Computed values

formula & symmetry & method & result \\
\hline
SrPdP6 & C2/m & r²SCAN & C44 53.6 GPa; C55 20.2 GPa; C66 36.6 GPa; C15 12.7 GPa; C25 14.5 GPa; C35 13.5 GPa \\
monoclinic Ba₅V₅O₁₄ & C2/m & r2SCAN+U & C11 163 GPa; C12 73.9 GPa; C13 54.1 GPa; C22 146 GPa; C23 56.9 GPa; C33 204 GPa \\
cubic TiCo₂Zn & Fm-3m & r²SCAN & C11 227 GPa; C12 107 GPa; C44 112 GPa \\
ScSi & Cmcm & r²SCAN & C11 173 GPa; C12 60.0 GPa; C13 75.6 GPa; C22 180 GPa; C23 57.2 GPa; C33 200 GPa \\
orthorhombic Ba₂La₄CuPtO₁₀ & Cmmm & r²SCAN & C44 35.4 GPa; C55 54.8 GPa; C66 46.3 GPa \\
monoclinic SrLa₃Rh₄O₁₂ & Pm & r²SCAN & C44 68.6 GPa; C55 83.7 GPa; C66 51.4 GPa; C15 1.0 GPa; C25 -9.4 GPa; C35 3.8 GPa \\
monoclinic Sc₄CTe₂S & P2/m & r²SCAN & C46 9.2 GPa \\
trigonal SrMg₂N₂ & P-3m1 & r²SCAN & C11 202 GPa; C12 51.8 GPa; C13 53.2 GPa; C33 198 GPa; C44 86.2 GPa; C14 -16.5 GPa \\
tetragonal Sc₄GeSe₃ & I4/mmm & r²SCAN & C11 206 GPa; C12 30.1 GPa; C13 30.1 GPa; C33 177 GPa; C44 42.0 GPa; C66 43.5 GPa \\
GeSi & P21 & r²SCAN & C46 0.1 GPa \\
Sc6P3Se2S & C2/m & r²SCAN & C46 -7.8 GPa \\
monoclinic Ba₃CoMn₂O₉ & C2/m & r2SCAN+U & C11 221 GPa; C12 74.6 GPa; C13 52.6 GPa; C22 220 GPa; C23 53.4 GPa; C33 282 GPa \\
monoclinic Y₂Ru₂CP₂ & C2/m & r²SCAN & C11 246 GPa; C12 87.4 GPa; C13 68.0 GPa; C22 270 GPa; C23 113 GPa; C33 216 GPa \\
KSbO3 & Fd-3m & r²SCAN & C11 217 GPa; C12 89.1 GPa; C44 98.6 GPa \\
monoclinic Ca₂Pt₆As & C2/m & r²SCAN & C11 243 GPa; C12 100 GPa; C13 120 GPa; C22 258 GPa; C23 118 GPa; C33 201 GPa \\
monoclinic Ga₅Al₃ & C2/m & r²SCAN & C46 2.7 GPa \\